Simulation summary

GGA-PBE run on Ta2MoCo3 [R-3m] finished: E_form = -0.1 eV atom⁻¹
r²SCAN+rVV10 run on LaRb3Br6 [No. 167] finished: E_form = -2.1 eV atom⁻¹